Simulation summary

DFT (r2SCAN) run on Be7Al8ReSi8N24 in P1 finished: total magnetic moment per atom = 0.00 Bohr magnetons per atom
HSEsol run on LaCuO3 in R-3c finished: total magnetic moment per atom = 0.00 Bohr magnetons per atom
r2SCAN+U run on La2MgNiO6 in R-3 finished: total magnetic moment per atom = 0.00 Bohr magnetons per atom
rev-vdW-DF2 run on Cu(NH3)2(C2N3)2 in P2_1/c (remark: the magnetic order is undecided) finished: total magnetic moment per atom = 0.00 Bohr magnetons per atom
DFT (r2SCAN) run on La2AgIn8 in P4/mmm finished: total magnetic moment per atom = 0.00 Bohr magnetons per atom
HSE06+D3 run on HgGa2SnAs4 in I-42m finished: total magnetic moment per atom = 0.00 Bohr magnetons per atom
DFT (PBEsol) run on ScHf3N in Pmn2_1 finished: total magnetic moment per atom = 0.00 Bohr magnetons per atom
hybrid DFT (HSE06) run on CdTiTeO6 in P312 finished: total magnetic moment per atom = 0.00 Bohr magnetons per atom
DFT (r2SCAN) run on TaPt in P4/mmm finished: total magnetic moment per atom = 0.00 Bohr magnetons per atom
rev-vdW-DF2 run on melonite (NiTe2) finished: total magnetic moment per atom = 0.00 Bohr magnetons per atom
hybrid DFT (HSE06) run on ordered ZnSe0.875S0.125 in F-43m finished: total magnetic moment per atom = 0.00 Bohr magnetons per atom
DFT (r2SCAN) run on Y3CuGe3 in C2/m finished: total magnetic moment per atom = 0.00 Bohr magnetons per atom
DFT (r2SCAN) run on BaZn(BO3)F in P-6 finished: total magnetic moment per atom = 0.00 Bohr magnetons per atom
DFT (r2SCAN) run on KYMg17 in R3m finished: total magnetic moment per atom = 0.00 Bohr magnetons per atom
DFT (r2SCAN) run on Al31Sn in Pm-3m finished: total magnetic moment per atom = 0.00 Bohr magnetons per atom
DFT (r2SCAN) run on ZrPtSi in Pnma finished: total magnetic moment per atom = 0.00 Bohr magnetons per atom
hybrid DFT (HSE06) run on Cs2HfO3 in Cmcm finished: total magnetic moment per atom = 0.00 Bohr magnetons per atom
hybrid DFT (HSE06) run on Fe2O(PO4) in C2/c finished: total magnetic moment per atom = 0.00 Bohr magnetons per atom
HSEsol run on ZnIn16Ge7Te32 in I-4 finished: total magnetic moment per atom = 0.00 Bohr magnetons per atom
DFT (r2SCAN) run on Mn3Co4Al in I4/mmm finished: total magnetic moment per atom = 1.50 Bohr magnetons per atom
DFT (r2SCAN) run on VMnSb2 in P-3m1 finished: total magnetic moment per atom = 1.14 Bohr magnetons per atom
r2SCANh run on Cu3PSe2S2 in Pmn2_1 finished: total magnetic moment per atom = 0.00 Bohr magnetons per atom
DFT (r2SCAN) run on ordered Sn0.25Ge0.25Si0.5 in I-42d finished: total magnetic moment per atom = 0.00 Bohr magnetons per atom
DFT (r2SCAN) run on Sc3Hf2Si4 in Pnma finished: total magnetic moment per atom = 0.00 Bohr magnetons per atom